DFT results

Within DFT-PBE, WSnO₅ [Pm, No. 6] is found to have a formation enthalpy of -1.8 eV/atom.
PbZnS₂ [R3̄m, No. 166] was studied in PET-OMat-S (machine-learned potential), where its formation enthalpy equals -0.5 eV/atom.
Within DFT (r2SCAN), ScIn₄SbAs₅N [P3m1, No. 156] is found to have a formation enthalpy of -0.2 eV/atom.
Within DFT (LDA), SnGe₃ [P4̄m2, No. 115] is found to have a formation enthalpy of 0.0 eV/atom.
MoTaN₂ [P4/mmm, No. 123] was studied in DFT-PBE (remark: doubtful: it includes the strain energy of another functional's geometry), where its formation enthalpy equals -0.5 eV/atom.
Within DFT (LDA), AlAg₂Sc [Fm3̄m, No. 225] (remark: doubtful: it includes the strain energy of another functional's geometry) is found to have a formation enthalpy of -0.4 eV/atom.
Within DFT-PBE, Ga₃InO₆ [Cm, No. 8] (remark: doubtful: it includes the strain energy of another functional's geometry) is found to have a formation enthalpy of -1.7 eV/atom.
ReMoS₄ [P6̄m2, No. 187] was studied in rev-vdW-DF2, where its formation enthalpy equals -0.7 eV/atom.